Calculated properties

| compound | symmetry | case | functional | result |
|---|---|---|---|---|
| K2Te | Fm-3m | +4.5% uniaxial strain along [001], other dimensions held | DFT (PBEsol) | energy relative to the unstrained cell 6.402 meV/atom; uniaxial stress, positive in tension 1.032 GPa |
| ScBi₂SbS₆ | #1 | +2.4% uniaxial strain along [001], other dimensions held | DFT (PBEsol) | energy relative to the unstrained cell 3.151 meV/atom; uniaxial stress, positive in tension 1.622 GPa |
| trigonal Cs₃Bi₂Br₉ | - | +3% biaxial strain in the (0001) plane | DFT (PBEsol) | energy relative to the unstrained cell 3.661 meV/atom; mean in-plane stress, positive in tension 0.469 GPa |
| α-TiPt | - | +1.5% uniaxial strain along [001] | PET-OMat-S (machine-learned potential) | energy relative to the unstrained cell 2.458 meV/atom; uniaxial stress, positive in tension 3.332 GPa |
| ordered Ga₀.₅Al₀.₅As | #156 | +1% biaxial strain in the (0001) plane | SCAN | energy relative to the unstrained cell 2.445 meV/atom; mean in-plane stress, positive in tension 1.727 GPa |
| ZnN6 | P21/c | +1% biaxial strain in the (100) plane | rVV10 | energy relative to the unstrained cell 0.323 meV/atom; mean in-plane stress, positive in tension 0.345 GPa |
| CdI2-type SiS2 | P-3m1 | +1% uniaxial strain along [11-20], other dimensions held | r²SCAN+D3(BJ) | energy relative to the unstrained cell 1.139 meV/atom; uniaxial stress, positive in tension 2.089 GPa |
| LiGaSSe | #24 | -1% biaxial strain in the (010) plane | r2SCAN meta-GGA | energy relative to the unstrained cell 0.929 meV/atom; mean in-plane stress, positive in tension -0.700 GPa |
| cubic perovskite BaZrO₃ | - | +1% uniaxial strain along [001] | optB88-vdW | energy relative to the unstrained cell 1.232 meV/atom; uniaxial stress, positive in tension 2.566 GPa |
| ordered Ga₀.₅Al₀.₅BN₂ | #160 | -1% biaxial strain in the (0001) plane | r2SCAN meta-GGA | energy relative to the unstrained cell 3.348 meV/atom; mean in-plane stress, positive in tension -6.010 GPa |
| Ga2O3 | Pbcn | -0.5% biaxial strain in the (010) plane | DFT (PBEsol) | energy relative to the unstrained cell 0.604 meV/atom; mean in-plane stress, positive in tension -2.054 GPa |
| BaZnO₂ | #152 | -1.2% uniaxial strain along [0001] | DFT (PBEsol) | energy relative to the unstrained cell 0.638 meV/atom; uniaxial stress, positive in tension -1.038 GPa |